Simulation summary

formula  space group  system  theory  remark  result
Y6Al2N  Fm-3m  -  r2SCAN  -  atomic volume 24.6 Å³ per atom
Ga7 Y2 (11-20) surface  P-3m1, No. 164  -  r2SCAN  -  work function φ 4.08 eV
Pm-3m MgAg(110) on F-43m ZnS(110)  -  -  r2SCAN+rVV10  -  closest atomic contact across the interface 2.52 angstrom; interface dipole -0.455 eV
AlSb/GaAs0.0625Sb0.9375 on InAs(110)  -  -  HSE06+SOC  -  conduction-band edge of GaAs0.0625Sb0.9375 above that of AlSb -0.442 eV; valence-band edge of AlSb above that of GaAs0.0625Sb0.9375 -0.376 eV; computed band gap Eg of AlSb 1.36 eV; computed band gap Eg of GaAs0.0625Sb0.9375 0.544 eV
Pm-3m SrHg(110) on Pm-3m LaAlO3(110)  -  -  r2SCAN+rVV10  this method failed a lab check: work of separation  work of interfacial separation 1.60 J/m²
Ca3Hg2  P4/mbm  (310) surface  r2SCAN  -  surface formation energy 0.65 J/m²
ZnxMg1−xTe (x = 0.75)/ZnTe, (001) orientation, at the in-plane lattice constant of ZnSe0.0625Te0.9375  -  -  HSE06+SOC  -  conduction-band edge of ZnTe above that of Zn0.75Mg0.25Te 0.0163 eV; valence-band edge of Zn0.75Mg0.25Te above that of ZnTe -0.171 eV; computed band gap Eg of Zn0.75Mg0.25Te 2.15 eV; computed band gap Eg of ZnTe 1.99 eV
Cu(100)/ML GaSe  -  -  r2SCAN+rVV10 with HSE06 band edges  this method failed a lab check: a barrier's change between two contacts, against spectra  φBn 0.708 eV; φBp 2.28 eV
Fm-3m ScS(100) on Cmcm InVO4(001)  -  -  r2SCAN+rVV10  -  closest atomic contact across the interface 1.94 angstrom; interface dipole -1.46 eV
P2/c GdTaO4(010) on Pnnm InS(100)  -  -  r2SCAN+rVV10  -  work of interfacial separation 0.399 J/m²; closest atomic contact across the interface 2.15 angstrom; interface dipole -1.07 eV
F-43m CdTe(100) on I4/mmm CaO2(001)  -  -  r2SCAN+rVV10  -  work of interfacial separation 0.386 J/m²; closest atomic contact across the interface 2.43 angstrom; interface dipole 0.579 eV
P4/mmm CoPt(100) on P-3m1 SnSe2(0001)  -  -  r2SCAN+rVV10  -  closest atomic contact across the interface 2.29 angstrom; interface dipole -0.833 eV
Fm-3m Ir(110)/R-3m CuAlO2(01-12) interface  -  -  r2SCAN+rVV10 with HSE06 band edges  this method failed a lab check: a barrier's change between two metals on one substrate  φBn 1.58 eV; φBp 1.92 eV
Pm-3n Mo3Ge(110) on Fd-3m Bi2Ir2O7(110), fit 3  -  -  r2SCAN+rVV10  -  work of interfacial separation 4.05 J/m²; closest atomic contact across the interface 1.98 angstrom; contact potential -0.524 eV
F-43m InP(110) on P-3m1 CaZn2As2(10-11), fit 3  -  -  r2SCAN+rVV10  -  work of interfacial separation 0.555 J/m²; closest atomic contact across the interface 2.35 angstrom; interface dipole 0.733 eV
P-3m1 Ag2F(01-11) on C2/m Zn2V2O7(110)  -  -  r2SCAN+rVV10 with HSE06 band edges  this method failed a lab check: a barrier's change between two metals on one substrate  φBn 0.373 eV; φBp 3.08 eV
F-43m ZnTe(100) on C2/m GaTe(20-1)  -  -  r2SCAN+rVV10  -  work of interfacial separation 0.206 J/m²; closest atomic contact across the interface 2.85 angstrom; interface dipole 0.519 eV
CdS1−xTex (x = 0.25)/In0.5Al0.1875Ga0.3125As, (110) orientation, at the in-plane lattice constant of InP  -  -  HSE06+SOC  this method failed a lab check: barrier for electrons  conduction-band edge of In0.5Al0.1875Ga0.3125As above that of CdS0.75Te0.25 0.113 eV
P6/mmm NbAu2(11-20) on Fm-3m Cu(100)  -  -  r2SCAN+rVV10  -  work of interfacial separation 3.65 J/m²; closest atomic contact across the interface 2.51 angstrom; contact potential 0.686 eV
Pnma Ni2Si(101) on P-3m1 SrZn2P2(0001)  -  -  r2SCAN+rVV10  -  closest atomic contact across the interface 2.25 angstrom; interface dipole 0.739 eV
Fm-3m YSe(100)/I4/mmm Th2N2Te(102) interface  -  -  r2SCAN+rVV10 with HSE06 band edges  this method failed a lab check: a barrier's change between two metals on one substrate  φBn 0.435 eV; φBp 1.61 eV
Al1 Cu1 Se4 Zn2  I-42m, No. 121  -  r2SCAN+rVV10  -  B0 71 GPa
P2/c ZnWO4(010) on Pm-3m Ca3SnO(100)  -  -  r2SCAN+rVV10  -  work of interfacial separation 1.24 J/m²; closest atomic contact across the interface 1.95 angstrom; interface dipole 2.09 eV
Sb(0001) coating on corundum-structured Al2O3(0001)  -  -  r2SCAN+rVV10 with HSE06 band edges  -  φBn 5.03 eV
Fm-3m Pt(111) on I4_1/amd Sn(110)  -  -  r2SCAN+rVV10  -  work of interfacial separation 3.12 J/m²; closest atomic contact across the interface 2.57 angstrom; contact potential 1.32 eV
F-43m ZnS(110) on P-3m1 Mg3Nb6O11(11-20)  -  -  r2SCAN+rVV10  -  work of interfacial separation 1.00 J/m²; closest atomic contact across the interface 1.97 angstrom; interface dipole 1.60 eV
P-3m1 MgI2(0001) on R-3m RbSmS2(0001)  -  -  r2SCAN+rVV10 with HSE06 band edges  4f levels left out  valence-band edge of MgI2 above that of RbSmS2 -3.82 eV; conduction-band edge of MgI2 above that of RbSmS2 -2.77 eV
Fm-3m Pd(111) on P-3m1 Ba5Ta4O15(0001)  -  -  r2SCAN+rVV10  -  closest atomic contact across the interface 2.42 angstrom; interface dipole 2.99 eV
Pm-3m SrHg(110) on R-3m MgAl2Se4(0001)  -  -  r2SCAN+rVV10  this method failed a lab check: work of separation  work of interfacial separation 0.393 J/m²
InTi on amorphous ZrO2  -  -  r2SCAN  a learned potential made the glass; this method failed a lab check: effective work function on HfO₂  EWF 3.75 eV
P6_3/mmc Ti2AlC(0001) on P4/nmm NdOBr(001)  -  -  r2SCAN+rVV10  this method failed a lab check: work of separation  work of interfacial separation 1.03 J/m²
F-43m ZnS(100) with an I-42m Cu2ZnGeS4(001) overlayer  -  -  r2SCAN+rVV10 with HSE06 band edges  -  valence-band edge of Cu2ZnGeS4 above that of ZnS 0.138 eV; conduction-band edge of Cu2ZnGeS4 above that of ZnS -1.60 eV